DFT results

Ir2SrO6 (P-31m, #162) was studied in HSE06, where its calculated band gap equals 1.52 eV.
CsTaO3 (C2/m) was studied in HSE06, where its calculated band gap equals 5.06 eV.
Cd5HgLi12S12 (Cmm2, #35) was studied in HSE06, where its calculated band gap equals 2.79 eV.
Al2Sr2O5 (Ima2, #46) was studied in HSE06, where its calculated band gap equals 4.57 eV.